Computed values

We ran DFT (LDA) on a sheet of Ni2SeTe (P4mm) (1 layer) (remark: doubtful) and found that its work function Φ is 5.21 eV.